Computed values

[DFT-HSE06] CaCuAs (P63/mmc): calculated max. energy gap near EF = 0.659 eV, calculated energy gap between occupied and unoccupied states = 0.659 eV
[DFT-r2SCAN] (10-11) Ti2Ta surface (P6/mmm), 4.5 Å thick film (remark: doubtful: a label or description may not fit the structure that was computed): work function = 4.4 eV
[DFT-HSE06] Ag7In3 (C2/m), (100) surface, 14.6 Å film (remark: doubtful: it includes the strain energy of another functional's geometry): surface formation energy = 0.8 J/m2
[rSCAN] tetragonal BiOCl (P4/nmm), sheet, 1 layer: ionization potential = 7.7 eV
[DFT-r2SCAN] Sc2Rh5B2Ge (P4/mbm), Ta(Sc) defect, on 1 of 8 sublattice sites: density of states within about 0.4 eV of the Fermi energy = 0.294 states/eV per atom
[r2SCAN+rVV10] Ba2MgAl2As4 (C2/m): heat of formation = -1.0 eV atom⁻¹
[rMS-RPBEl] (100) MgGa2Al2 surface (I4/mmm), 8.2 Å thick film: work function = 4.2 eV
[HSE06+D3(BJ)] ZrSnS3Se (P3m1), Pb(Sn) defect (site 1 of 2), on 1 of 6 sublattice sites: calculated max. energy gap near EF = 0.919 eV, calculated energy gap between occupied and unoccupied states = 0.919 eV
[PET-MAD-S 1.6+D3(BJ) (machine-learned potential)] laitakarite (Bi4Se3), Sc(Bi) defect (6-fold site), on 1 of 16 sublattice sites: substitution energy = -3.4 eV
[DFT-HSE06] NaO (sodium peroxide) (Immm), (010) surface plane, 14.5 Å thick film: calculated min. direct gap = 3.009 eV
[MACE-MPA-0 (machine-learned potential)] Ir2RhNiAl4 (P4mm), Ni(Ir)^{0} defect (8-fold site), 32-atom supercell, referenced to the pure elements: formation energy E_f = 0.7 eV
[DFT-HSE06] W5Cr3N8 (P3m1), C(N) defect (site 1 of 8), doped with 4.17% carbon: density of states within about 0.4 eV of the Fermi energy = 0.233 states/eV per atom, spin polarisation in the vicinity of the Fermi level = 10.21 %, net magnetic moment of the simulation cell (spin only) = 18.3 Bohr magnetons, highest spin moment of any atom = 2.188 Bohr magnetons